First-principles data

According to DFT (PBEsol), RhRuBaP₂ (space group I4̄m2, #119) has an incompressibility of 101 GPa.
At the DFT (PBEsol) level, a Ti₂ZrHf₆(101̄0) slab (space group P6/mmm, #191) (t_film = 8.4 Å) shows a work function Φ of 3.39 eV.
At the r2SCAN meta-GGA level, a (010)-oriented surface of PBr₅ (phosphorus pentabromide) (space group Pbcm, #57) (t_film = 8.8 Å) shows an electron affinity (EA) of 4.28 eV.
According to HSE06 hybrid DFT, a FeY₂C₂(001) slab (space group C2/m, #12) (t_film = 11.3 Å) has a DOS within ~0.2 eV of EF of 0.214 states/eV per atom, a spin polarization around the Fermi energy of 2.68 % and a maximum atom-resolved spin moment of 2.304 μB.
At the DFT-LDA level, a (110)-oriented surface of GeTe₂ (germanium ditelluride) (space group I4̄2d, #122) (t_film = 10.3 Å) shows an electron affinity (EA) of 4.93 eV.
According to optB86b-vdW, BiCa₈Sb₅ (space group I4̄, #82) has a DOS within ~0.4 eV of EF of 0.622 states/eV per atom.
At the optPBE-vdW level, a SnNiRhLaAs(100) slab (space group P4/nmm, #129) (t_film = 12.8 Å) shows a DOS within ~0.2 eV of EF of 0.701 states/eV per atom.
At the WC level, an Al₂InIr₃(110) slab (space group P4/mmm, #123) (t_film = 10.5 Å) shows a work function Φ of 4.95 eV.
At the DFT (PBEsol) level, the neutral V_Mo defect in MoSc₃N₄ (space group P2/c, #13) (pure-element reservoirs, 32-atom supercell) shows a formation energy of 3.58 eV.
According to DFT (PBEsol), an ordered Mg₀.₅Hg₀.₅S(010) slab (space group Cm, #8) (t_film = 9.4 Å) (remark: doubtful: the cell's symmetry or starting geometry may have kept it from a lower structure) has an ionization energy of 5.81 eV.
According to rSCAN, Si3Ge2Sn (space group Cm) (remark: doubtful: it includes the strain energy of another functional's geometry) has a ΔEf of 0.07 eV per atom.
At the rVV10 level, a free-standing 2D crystal of ordered Hf₀.₈Zr₀.₂S₁.₆Te₀.₄ (space group C2/m, #12) (2 ML) shows a work function Φ of 5.16 eV.
At the DFT (PBEsol) level, Sn₂Cu₃PdCo₂ (space group Fmmm, #69) shows an average nearest-neighbor distance around Pd (CN = 12) of 2.699 Å.
At the RS-DDH level, the Zn_Ni defect in CdI2-type nickel dioxide (16.7% Zn doping) shows a calculated E_LUMO − E_HOMO of 0.787 eV, a net spin magnetic moment per cell of 2 μB and a maximum atom-resolved spin moment of 0.300 μB.
At the MS0 level, a (001)-oriented surface of SiO₂ (silicon dioxide) (space group P2₁/c, #14) (t_film = 4.1 Å) (remark: doubtful: it includes the strain energy of another functional's geometry) shows a surface formation energy of 0.62 J m⁻². Experimentally, SiO2 (phase not stated) has a mean surface energy of 0.307 J/m² (silica).
At the r2SCAN meta-GGA level, the (110) surface of NiAu4Ag (space group P4/mmm) (8.1 Å film) shows a work function Φ of 4.94 eV.